Calculated properties

[r²SCAN+rVV10] Si(100)-(2×1), with one H on each dimer atom, reaction Si-H* + Zr(NEtMe)4 → Si-NEtMe* + ZrH(NEtMe)3 (ligand's swap with surface hydrogen), 1.18 nm² cell (remark: crowded by its periodic images; the saddle covers only part of the step; so low a frequency is only rough): lower bound on the transition state's imaginary frequency = 93 cm-1
[rev-vdW-DF2//r²SCAN+rVV10] a-Si2N2O with coverages of 1.7 nm⁻² for NH2, 3.4 nm⁻² for OH and 3.4 nm⁻² for NH, etch step (*N)(*O)2SiF + HF(g) → (*N)(*O)SiF2 + *OH (HF breaking the Si-O back bond, with a neighbouring group of the surface as the proton's relay), at the Si initially bonded to F (1.59 Å), O (1.62 Å), O (1.62 Å) and N (1.70 Å), breaking its 1.62 Å bond, 1.18 nm² cell (remark: not checked against measurements; one patch of a glass that a learned potential made; one site of one small amorphous model; the surface is metastable, as it has a lower form): adsorption energy before reaction (negative if bound) = -0.79 eV, reaction energy (from the separated reactants to the product, at the best site found) = -0.40 eV
[LAK on r²SCAN geometries] amorphous InGaZnO_x (In/Ga/Zn molar ratio 1/3/2), O atom (bonded to 1 In and 2 Zn; 3.25 Å from the defect) at interstitial H (charge -1; as H on metal; nearest metals Ga at 1.8 Å, In at 2.1 Å, Ga at 2.5 Å, Zn at 2.6 Å and Ga at 2.6 Å) (remark: such values missed their lab check; a learned potential made the glass; usually not the lowest form at this charge): quadrupole coupling C_Q of ¹⁷O = 4.31 MHz
[LAK on r²SCAN geometries] amorphous ternary oxide containing gallium and zinc in a mole ratio of 1 to 2, O atom (bonded to 1 Ga and 3 Zn; 3.73 Å from the defect) at an O vacancy (charge +2; the missing O was bonded to 1 Ga and 3 Zn; nearest metals Ga at 1.8 Å, Zn at 2.2 Å, Zn at 2.3 Å, Zn at 2.3 Å and Zn at 3.1 Å) (remark: such values missed their lab check; a learned potential made the glass): quadrupole coupling C_Q of ¹⁷O = 2.37 MHz
[r²SCAN] amorphous ternary oxide containing indium and gallium in a mole ratio of 1 to 5, O atom (bonded to 3 Ga; 2.86 Å from the defect) at an O vacancy (charge 0; the missing O was bonded to 1 In and 2 Ga; nearest metals Ga at 1.5 Å, Ga at 1.7 Å, In at 2.2 Å, Ga at 3.5 Å and Ga at 3.6 Å) (remark: such values missed their lab check; a learned potential made the glass): quadrupole coupling C_Q of ¹⁷O = 6.79 MHz, field-gradient asymmetry η = 0.32
[rev-vdW-DF2] reaction Al(CH3)3* → Al(CH3)2* + CH3* on Al-terminated RuAl(100) precovered with 3.1 (Cp) per nm², lateral cell area: 1.61 nm² (remark: this method puts whole depositions too far uphill; an adsorbed state may be short-lived): reaction energy (each species adsorbed separately) = 0.14 eV
[HSE] alpha-aluminium oxide, Y–Y complex (Y_Al–Y_Al), charge +2, spin 1, about C1 symmetry, nucleus: Y with 8 O at 2.07 to 2.99 Å, part of the defect, 4.27 Å from the atom with the most spin (remark: the isotropic part lacks core polarization): isotropic ⁸⁹Y hyperfine coupling a = -10.4 MHz, axial ⁸⁹Y hyperfine coupling b (A∥ = a + 2b) = -1.99 MHz
[RPBE ΔSCF on r²SCAN+rVV10 geometries] adsorbate-free Ru (0001) facet, surface Ru atom (bonded to 9 Ru, and to C and W of the adsorbate; level with the adsorbate-free surface's top heavy atom; one of 2 alike) beside the adsorbed product of the step W(CO)6 → W(CO)5* + CO*, θ = 0.99 nm⁻² (remark: its lab check passed, but had no case like this; the product may have lower forms): core-level Ru 3d5/2 binding energy (from the Fermi level, calibrated to one measured line) = 279.72 eV, core-level Ru 3d5/2 binding-energy shift (relative to the substrate's own line) = -0.27 eV
[GGA-PBEsol] monolayer α-In2Se3-type Al2S2Se whose planes run S, Al, S, Al, Se from the bottom, homogeneous switching at fixed cell, polar state with the fourfold cation beneath (remark: not checked against measurements): switching barrier (from the polar form) = 128.85 meV per 5-atom cell, switching barrier (back from the reversed form) = 71.94 meV per 5-atom cell
[HISS] Ge dangling bond with two Ge and one O back bonds near the Ge(001)/Al2O3 interface, 0.9 Å into the Ge from interface 1, the upper (001) face of Ge against Al2O3, total charge 0, reaction: Ge• + HCl → Ge-Cl + H (remark: one path at one site in one model; the released atom ends up bonded, not free; not checked against measurements): energy of the initial state relative to the neutral dangling bond alone and HCl in the gas = 0.65 eV, energy of the transition state relative to the neutral dangling bond alone and HCl in the gas = 0.95 eV, energy of the final state relative to the neutral dangling bond alone and HCl in the gas = -0.39 eV
[r²SCAN] amorphous InGaZnO_x (In/Ga/Zn molar ratio 4/1/1), O atom (bonded to 2 In and 1 Ga; 2.63 Å from the defect) at an O vacancy holding two H (charge +2; as one H on metal and a hydroxyl; the missing O was bonded to 3 In; nearest metals In at 2.1 Å, In at 2.1 Å, In at 2.2 Å, In at 3.0 Å and In at 3.5 Å) (remark: not checked against measurements; a learned potential made the glass; the structure isn't a minimum in HSE06; without the cell's charged background, about 0.2 eV higher per unit of positive charge; with the core hole its sign may differ): initial-state O 1s binding-energy shift (relative to its element's mean in the defect-free film) = 0.41 eV, initial-state O 1s binding-energy shift (relative to the same atom without the defect) = 0.09 eV
[ωB97M-V//r²SCAN+rVV10] MgF2 (110), reaction Mg(CH3COO)* + F* → Mg vacancy + MgF(CH3COO)(g) at a top Mg atom (originally bonded to 5 F), A = 1.58 nm² per surface cell (remark: not checked against measurements): desorption energy of the etch product = 6.00 eV
[r²SCAN+rVV10//rev-vdW-DF2] SiHI2 adsorbed on Si-terminated NiSi2(111) precovered with 8.7 Cl per nm², 1.15 nm² cell (remark: the same calculation in rev-vdW-DF2 missed its lab check on clean surfaces; the surface itself rearranges; an adsorbed state may be short-lived): formation energy (against HI(g), SiH4(g) and H2(g)) = -0.54 eV, change in adsorption energy from the clean surface (positive if weaker) = 2.06 eV
[r²SCAN+rVV10] polar orthorhombic (Pca21) Hf0.25Zr0.75O2 with Ga on 12.5% of the cation sites and compensating vacancies on 3.12% of the O sites, stress-free, one quasi-random Zr21Hf7Ga4O62 cell, lowest unconstrained path found for polarization reversal in 32 formula units (remark: the polar phase is strongly distorted): volume per cation site (at the transition state) = 33.07 Å³, theoretical band gap (at the transition state) = 3.99 eV
[HSE06 on r²SCAN geometries] AlSb (F-43m) with Be on 6.25% of the Al sites (1.1×10²¹ cm⁻³), periodic array of neutral dopants, at the undoped r2SCAN+rVV10 lattice, no spin-orbit coupling (remark: not checked against measurements): Fermi level below the valence band edge (undoped host with as many holes in jellium) = 0.280 eV
[HSE06 on r²SCAN+rVV10 geometries] zinc blende AlN co-doped with 4.17% Ga and 4.17% Lu on the cation sites, cell and ions relaxed to zero stress, single Al44Ga2Lu2N48 SQS cell (remark: not checked against measurements): highest filled level relative to the wurtzite phase's (aligned at the anions) = -0.11 eV, lowest empty level relative to the wurtzite phase's (aligned at the anions) = -0.97 eV